When WSnSe4 [No. 10] (at 2 GPa) is calculated with optB88-vdW, the near-Fermi-level density of states (DOS, window half-width ≈ 0.2 eV) is 0.354 states/eV per atom. We ran WC on NbTaSe5 [No. 107] (at 2 GPa) and found that its near-Fermi-level density of states (DOS, window half-width ≈ 0.2 eV) is 0.503 states/eV per atom. We ran GGA-PBE on a free-standing 2D crystal of ordered MnPS1.5Te1.5 and found that its near-Fermi-level density of states (DOS, window half-width ≈ 0.2 eV) is 0.356 states/eV per atom, its DOS spin polarization near EF is 50.42 % and its maximum site-projected spin moment is 3.889 μ_B. When AlGa3N3Sb [No. 156] is calculated with DFT-LDA (remark: doubtful), the near-Fermi-level density of states (DOS, window half-width ≈ 0.2 eV) is 0.127 states/eV per atom. We ran GGA-PBE on GaRu [No. 62] and found that its near-Fermi-level density of states (DOS, window half-width ≈ 0.2 eV) is 1.157 states/eV per atom. When zirconium monosilicide [No. 65] is calculated with r²SCAN, the near-Fermi-level density of states (DOS, window half-width ≈ 0.2 eV) is 0.413 states/eV per atom. We ran GGA-PBE on LuEuCl6 [No. 174] and found that its near-Fermi-level density of states (DOS, window half-width ≈ 0.2 eV) is 0.905 states/eV per atom, its DOS spin polarization near EF is 98.46 % and its maximum site-projected spin moment is 6.296 μ_B. When Ti2W [No. 139] (+1.5% biaxial strain in the (001) plane, other dimensions held) is calculated with optB88-vdW, the near-Fermi-level density of states (DOS, window half-width ≈ 0.2 eV) is 1.735 states/eV per atom and the average Fermi velocity is 2.616 10⁵ m/s.